Computed values

r2SCAN+rVV10 run on chalcopyrite CuInTe2(110) grown on tetragonal CuGaTe2(110) finished: work of interfacial separation = 0.976 J m-2, shortest distance across the interface = 2.55 Å, interfacial dipole = -0.0270 eV
r2SCAN+rVV10 run on α-Mg3Sb2(0001) grown on orthorhombic CoAsS(010) finished: work of interfacial separation = 0.916 J m-2, shortest distance across the interface = 2.40 Å, interfacial dipole = -1.42 eV
r2SCAN+rVV10 run on trirutile Bi2MgO6(101) grown on rhombohedral ZnPtF6(01-12) finished: work of interfacial separation = 0.842 J m-2, shortest distance across the interface = 1.96 Å, interfacial dipole = -1.89 eV
r2SCAN+rVV10 run on Cmcm KCuO2(010) on P63/mmc WSe2(0001) finished: work of interfacial separation = 0.187 J m-2, shortest distance across the interface = 3.27 Å, interfacial dipole = -0.837 eV
r2SCAN+rVV10 run on α-Ga(001) grown on cubic Ir(110) finished: work of interfacial separation = 4.33 J m-2, shortest distance across the interface = 2.45 Å, contact potential difference (CPD) = -0.839 eV
r2SCAN+rVV10 run on P63/mmc Ti3Al(10-10) on P6/mmm TaB2(10-11) finished: work of interfacial separation = 4.07 J m-2, shortest distance across the interface = 2.21 Å, contact potential difference (CPD) = -0.921 eV
r2SCAN+rVV10 run on Ni(111) in contact with SrHfO3(001) (remark: this method failed a lab check: a work of adhesion's change between two substrates) finished: work of separation (WoS) = 1.55 J m-2, work of adhesion (capped at twice the metal surface energy) = 1.55 J m-2, contact angle θ = 112 deg
r2SCAN+rVV10 run on cubic Cu3Au(100) grown on cubic Nb3Pt(100) finished: work of interfacial separation = 4.22 J m-2, shortest distance across the interface = 2.52 Å, contact potential difference (CPD) = 0.212 eV
r2SCAN+rVV10 run on InSe(0001) (P-6m2) grown on hexagonal MoS2(0001) finished: work of interfacial separation = 0.244 J m-2, shortest distance across the interface = 3.38 Å, interfacial dipole = 0.0465 eV
r2SCAN+rVV10 run on orthorhombic GeS(001) grown on rhombohedral AlF3(01-12) finished: work of interfacial separation = 0.223 J m-2, shortest distance across the interface = 2.66 Å, interfacial dipole = -0.854 eV
r2SCAN+rVV10 run on wurtzite-stannite Cu2MgSiSe4(010) grown on cubic CdF2(111) finished: work of interfacial separation = 0.512 J m-2, shortest distance across the interface = 2.17 Å, interfacial dipole = 0.111 eV
r2SCAN+rVV10 run on cubic K2SiF6(110) grown on cubic Si(110) finished: work of interfacial separation = 0.242 J m-2, shortest distance across the interface = 1.87 Å, interfacial dipole = -1.57 eV
r2SCAN+rVV10 run on tetragonal AlInAs2(001) [zincblende (100)] grown on hexagonal CuScO2(11-20) finished: work of interfacial separation = 1.05 J m-2, shortest distance across the interface = 2.20 Å, interfacial dipole = 1.29 eV
r2SCAN+rVV10 run on cubic AlP(100) grown on monoclinic InGa3N4(010) [wurtzite (11-20)] finished: work of interfacial separation = 2.15 J m-2, shortest distance across the interface = 1.83 Å, interfacial dipole = 0.0334 eV
r2SCAN+rVV10 run on tetragonal Sn(110) grown on tetragonal PaAs2(001) finished: work of interfacial separation = 1.06 J m-2, shortest distance across the interface = 2.94 Å, contact potential difference (CPD) = -0.0961 eV
r2SCAN+rVV10 run on Im-3m Li(100) on P4132 Mo3Al2C(100) finished: work of interfacial separation = 2.38 J m-2, shortest distance across the interface = 2.04 Å, contact potential difference (CPD) = -1.23 eV